Calculated properties

Calculations on the reaction As(CH3)3(g) → As(CH3)2* + CH3* (dissociative adsorption; As(CH3)2 goes to the P atom and CH3 to the In atom) at the two atoms of one dimer (bare In and bare P) on clean InP(001) (2×4) surface reconstructed with mixed dimers (lateral cell size 2.77 nm²) with r²SCAN+rVV10 (remark: charges from the smooth valence density) yield a q_Bader of the atoms that came from the gas, at the transition state of -0.08 e and an adsorbed-product Bader charge summed over the atoms from the gas of -0.29 e.
Calculations on the etch step CH3Cl(g) → CH3 (on 1 O) + Cl (on 1 Ge) (CH3Cl breaking its C-Cl bond) on bare rutile GeO2(110) (1.07 nm² cell) with r²SCAN+rVV10 (remark: sensitive to the slab's thickness; charges from the smooth valence density) yield a Σq_Bader (gas-derived atoms, TS) of 0.09 e and a net charge of the gas-derived atoms from Bader analysis of the adsorbed product state of 0.08 e.
Calculations on the reaction Si2Cl6 → SiCl3* + SiCl3* (dissociative adsorption; SiCl3 = trichlorosilyl) on bare GaN(10-10) (lateral cell size 0.99 nm²) with r²SCAN+rVV10 (remark: charges from the smooth valence density) yield a total Bader charge of the atoms that came from the gas (after the step, with any gaseous product gone) of 0.43 e.
Calculations on the etch step Cl2(g) → Cl (on 1 Al) + Cl (on 1 O), with the surface's Al-O formed (Cl2 breaking its Cl-Cl bond) on bare amorphous Al2O3 (1.11 nm² cell) with r²SCAN+rVV10 (remark: one patch of a glass that a learned potential made; charges from the smooth valence density) yield a Σq_Bader (gas-derived atoms, TS) of -0.54 e and a net charge of the gas-derived atoms from Bader analysis of the adsorbed product state of -0.56 e.
With r²SCAN+rVV10, we obtain for the etch step *GaF + HF(g) → *GaF-F + H (on 1 As) (HF splitting its H-F bond; once the site has reacted with 1 HF) on clean In₀.₅Ga₀.₅As(110) (1.46 nm² slab model) (remark: the alloy is an ordered stand-in; charges from the smooth valence density) a Σq_Bader (gas-derived atoms, TS) of -0.39 e and a net charge of the gas-derived atoms from Bader analysis of the adsorbed product state of -0.94 e.
With r²SCAN+rVV10, we obtain for the etch step CH2F2(g) → CH2F (on 1 O) + F (on 2 In) (CH2F2 breaking its C-F bond) on bixbyite-structured In₂O₃ (111) surface without adsorbates (1.78 nm² slab model) (remark: charges from the smooth valence density) a Σq_Bader (gas-derived atoms, TS) of -0.13 e and a net charge of the gas-derived atoms from Bader analysis of the adsorbed product state of -0.23 e.